Computed values

monoclinic ZrO2, point defect Te_O, on the O site with 3 Zr neighbours at a mean 2.09 Å, net spin 0 μB at charge 0 and 1 μB at charge -1
functional: DD-r2SCAN
(0/−1) level relative to the valence band maximum: 5.34 eV
(0/−1) level's depth below the conduction band minimum: 0.67 eV

Cu2O [Pn-3m], In on Cu's site
functional: G0W0 from r2SCAN + r2SCAN relaxation energies
remark: spin-orbit coupling matters here, and is left out; not converged with the cell's size; not checked against measurements
(+1/0) level relative to the valence band maximum: 0.36 eV

bismuth atom replacing sulfur in a free-standing 1T-HfS2 monolayer
functional: dielectric-dependent range-separated hybrid r2SCAN
remark: such values missed their lab check
(0/−1) level relative to the valence band maximum: 2.13 eV
(0/−1) level's depth below the conduction band minimum: 0.92 eV
absolute (0/-1) transition level (vacuum level = 0): -5.36 eV

C on B's site beside P on N's site in free-standing monolayer h-BN
functional: r2SCAN+rVV10+SOC
remark: such values missed their lab check
(+1/0) level relative to the valence band maximum: 1.95 eV
absolute (+1/0) transition level (vacuum level = 0): -4.09 eV
(0/−1) level relative to the valence band maximum: 5.00 eV
absolute (0/-1) transition level (vacuum level = 0): -1.04 eV